First-principles data

ordered Ga0.5Al0.5As0.375Sb0.625 in P1, neutral As-on-Al antisite (site 1 of 4), 32-atom cell, from the pure elements / GGA-PBE (remark: doubtful) / energy of formation 1.35 eV
K2CaC2O6 in C2/m, neutral K vacancy, 33-atom cell, from the pure elements / GGA-PBEsol (remark: doubtful: it relaxed to a cell whose proportions differ from the given one's by over 8%) / energy of formation 3.91 eV